Computed values

When the etch step (*Si)2(*SiH)Si(NH2) + HF(g) → (*Si)2SiF(NH2) + *SiH2 (HF breaking the Si-Si dimer bond) on dimerized Si(100)-(2×1) with one terminal Si-H bond per dimer atom (supercell cross-section 1.18 nm²) is calculated with r2SCAN+rVV10, the newly formed Si–F bond distance in the product state is 1.62 Å and the newly formed Si–H bond distance in the product state is 1.48 Å.
When the etch step (*O)3SiF + HF(g) → (*O)2SiF2 + *OH (HF breaking the Si-O back bond) on (101) face of low cristobalite (SiO2) bearing 4.9 F atoms per nm² (supercell cross-section 1.63 nm²) is calculated with r2SCAN+rVV10, the newly formed Si–F bond distance in the product state is 1.58 Å and the newly formed O–H bond distance in the product state is 0.96 Å.